* Cu₂(NO₃)₄·5H₂O (space group C2/c): r²SCAN+U+rVV10 highest spin moment in any atom-centred sphere 0.74 μ_B, stabilization energy of the best altermagnetic state over the best competing magnetic state -0.3 meV per magnetic atom
* La2FeAlO6 (space group R-3): r²SCAN+U highest spin moment in any atom-centred sphere 4.00 μ_B
* AgMn₂InTe₄ (space group I-42m): r²SCAN+rVV10 highest spin moment in any atom-centred sphere 4.32 μ_B, mean spin-splitting energy over the uppermost 1 eV of the occupied bands 0.028 eV, average spin splitting in the lowest 1 eV of unoccupied states 0.010 eV, stabilization energy of the best altermagnetic state over the best competing magnetic state 5.9 meV per magnetic atom
* Ti₂NbIr (space group P4₂/mmc): r2SCAN highest spin moment in any atom-centred sphere 0.34 μ_B, mean spin-splitting energy over the uppermost 1 eV of the occupied bands 0.072 eV, average spin splitting in the lowest 1 eV of unoccupied states 0.12 eV, stabilization energy of the best altermagnetic state over the best competing magnetic state 2.8 meV per magnetic atom
* ScFeAl₄ (space group Pmma): r2SCAN highest spin moment in any atom-centred sphere 1.23 μ_B
* NaIrH2Cl8 (space group C2/m): r²SCAN+rVV10 highest spin moment in any atom-centred sphere 0.87 μ_B
* BaYAl (space group Cmcm): r²SCAN+rVV10 highest spin moment in any atom-centred sphere 0.05 μ_B
* CsSrVF6 (space group Imma): r²SCAN+U highest spin moment in any atom-centred sphere 1.52 μ_B, mean spin-splitting energy over the uppermost 1 eV of the occupied bands 0.014 eV, average spin splitting in the lowest 1 eV of unoccupied states 0.007 eV, stabilization energy of the best altermagnetic state over the best competing magnetic state 0.0 meV per magnetic atom
* Co₆ZnAl₅ (space group Cmmm): r2SCAN highest spin moment in any atom-centred sphere 0.20 μ_B
* La₃FeZn (space group C2/m): r2SCAN highest spin moment in any atom-centred sphere 2.58 μ_B
* Ni4CuZn (space group Cmmm): r2SCAN highest spin moment in any atom-centred sphere 0.60 μ_B
* pyrite-type rhodium disulfide: r2SCAN highest spin moment in any atom-centred sphere 0.35 μ_B